Simulation summary

low-density amorphous structure of InGaZnO4 at 5.24 grams per cubic centimetre, O atom (neighbours Zn at 2.01 Å (which has 4 O), Zn at 2.01 Å (4 O), In at 2.15 Å (6 O), In at 2.24 Å (6 O); 2.38 Å from the defect) at an O vacancy (charge +2; the missing O was bonded to 2 In and 1 Zn; nearest metals In at 2.0 Å, In at 2.1 Å, Zn at 2.3 Å, Ga at 3.1 Å and Zn at 3.2 Å) / r²SCAN (remark: such values missed their lab check; a learned potential made the glass; includes a lasting rearrangement of the glass) / ¹⁷O quadrupole coupling constant (C_Q): -2.26 MHz / asymmetry η_Q of the quadrupole coupling tensor: 0.65